Computed values

Task: estimate the RPBE ΔSCF on r2SCAN+rVV10 geometries result for a surface Ta atom (bonded to H and 10 Ta, and to C and Si of the adsorbate; 0.1 Å above the adsorbate-free surface's top heavy atom) beside reacted SiMe2(NMe2)2 (split into C4H12NSi (on Ta), C2H5N (on Ta) and H (on Ta)) on bare Ta(110) (coverage 0.81 per nm²) (remark: its lab check passed, but had no case like this; other products may be lower).
Answer: BE(Ta 4f7/2) relative to the Fermi edge with single-line experimental calibration 22.09 eV and XPS chemical shift of Ta 4f7/2 from the substrate component 0.52 eV

Q: What does r2SCAN+rVV10 give for initially bare tetragonal SrTiO3(001), SrO-ended, after replacing 5.0 O per nm² by S (periodic surface cell, 1.21 nm² in area)?
A: The E$_{VBM}$ − E$_{vac}$ for the upper half of the slab is -5.86 eV and the E$_{LUMO}$ − E$_{vac}$ for the upper half of the slab is -4.26 eV.

Q: What does LAK on r2SCAN geometries give for an In atom (bonded to 6 O; 3.04 Å from the defect) at interstitial H (charge +1; as a hydroxyl; nearest metals Zn at 2.4 Å, Zn at 2.5 Å, Zn at 2.5 Å, In at 2.6 Å and In at 3.0 Å) in amorphous In-Ga-Zn-O (In:Ga:Zn = 2:1:2) (remark: such values missed their lab check, which had only other elements; a learned potential made the glass; includes a lasting rearrangement of the glass)?
A: The quadrupole coupling constant C_Q of ¹¹⁵In is 179 MHz.

Q: What does RPBE//rev-vdW-DF2 give for the reaction AlHCl* → AlCl* + H* on Al-terminated D023-ZrAl3(110)?
A: The activation barrier relative to the adsorbed reactant is 0.26 eV.

Q: What does B3LYP-D4/C-PCM give for the third transition state in the aqueous oxidation of the Si-P bond of Si(OH)3-PH2 (a cluster model of phosphorus-doped silicon) by peracetic acid (3 further explicit waters, etchant at 1 mol/L, multistep oxidation; at this point: Si-P breaks and 4 H transfers)?
A: The length of the Si–P bond to the leaving group is 2.460 Å and the imaginary frequency (absolute value) is 697 cm^-1.

Q: What does DFT-r2SCAN give for vacancy-assisted Ti migration in Ni$_2$Al$_3$ (P$\bar{3}$m1, #164) (Ni-substitutional, in a pair with V_Ni, rich limits at Δμ$_i$ = 0 or zero vacancy formation energy, whichever is reached first, without other compounds) (remark: this method missed its lab check; an upper bound; diffusion in real samples may be far faster)?
A: The Q with thermal equilibrium vacancies (Ni-rich limit) is 3.22 eV and the Q with thermal equilibrium vacancies (Al-rich limit) is 1.63 eV.

Task: estimate the TASK result for C on Si's site with added F near the interface of nitrided SiO2 on the polar faces of 4H-SiC (5.8 Å into the 4H-SiC from interface 1, the Si face, (0001), of 4H-SiC against nitrided SiO2) (remark: one site in one model; shallow levels aren't counted).
Answer: equilibrium defect charge at E$_F$ − E$_V$ = 0, referenced to the 4H-SiC valence band 1 e and stable charge state at the CBM of 4H-SiC -1 e

Task: estimate the r2SCAN ΔSCF on r2SCAN+rVV10 geometries result for a surface Hf atom (bonded to 5 O, and to Cl of the adsorbate; 0.6 Å below the adsorbate-free surface's top heavy atom) beside intact adsorbed ZrCl4 on pristine monoclinic HfO$_2$(001) (coverage = 0.95/nm2) (remark: its lab check passed, but had no case like this; the surface is metastable, as it has a lower form; partly dissociated, with a bond stretched by over 18%; its calibration, in a metal, may not carry over; a bond of the surface opens; less sure for a transition metal in a compound).
Answer: Hf 4f7/2 core-level binding energy (CLBE, from the surface's pre-adsorption vacuum level, aligned to one measured peak) 22.33 eV

Task: estimate the r2SCAN+rVV10 result for a shorted capacitor of polar (Pca21) HfO2 (001) between W(110) electrodes (10 cation planes thick, bcc W strained to fit the film, abrupt single-domain model, polarization counted from cubic fluorite) (remark: this method missed its lab check; includes any change in the interface's bonding).
Answer: change in electron Schottky barrier height on polarization reversal (P away from minus toward the electrode) -0.48 eV and effective screening length λ$_{eff}$ -0.037 Å

Q: What does HSE06 at r2SCAN's lattice give for the ($\mathrm{F_{O}}$ + $\mathrm{Al_{Y}}$) complex in cubic Y$_2$O$_3$ (Ia$\bar{3}$, #206) (charge state -1, C1 symmetry) (remark: the structure may be metastable in r2SCAN)?
A: The mean separation of the defect's aluminum atom from 3 neighbouring oxygen atoms is 1.841 Å and the mean separation of the defect's fluorine atom from 2 neighbouring yttrium atoms is 2.270 Å.

Task: estimate the r2SCAN on HSE06 geometries result for Ge on Al's site next to a vacancy of Al in wurtzite AlN (P63mc) (charge -1, spin 1/2, about Cs symmetry).
Answer: combined contribution of all aluminum atoms to the net spin magnetisation 0.00 electrons, combined contribution of all germanium atoms to the net spin magnetisation 0.00 electrons and combined contribution of all nitrogen atoms to the net spin magnetisation 1.00 electrons

Task: estimate the rev-vdW-DF2 result for the dissociation of SiHCH3* into SiCH3* and H* on the Si-terminated HfSi(210) surface (lattice parameters b < c < a) (remark: this method missed its lab check).
Answer: activation barrier relative to the adsorbed reactant 0.57 eV